Simulation summary

LAK with a full core hole on r2SCAN geometries predicts that an O atom (neighbours Ga at 1.89 Å (which has 4 O), Ga at 1.96 Å (4 O), Ga at 2.01 Å (4 O); 1.77 Å from the defect) at an O vacancy (charge +2; the missing O was bonded to 2 Ga and 1 Zn; nearest metals Ga at 1.8 Å, Ga at 2.0 Å, Zn at 2.3 Å, Zn at 3.0 Å and Zn at 3.7 Å) in amorphous InGaZnO4 with a low mass density of 5.24 g cm⁻³ (remark: such values missed their lab check; a learned potential made the glass; includes a lasting rearrangement of the glass) has a shift of the onset of the O K-edge absorption (relative to the same atom without the defect) of 0.15 eV and a shift of the centroid of the O K-edge absorption (relative to the same atom without the defect) of -0.28 eV.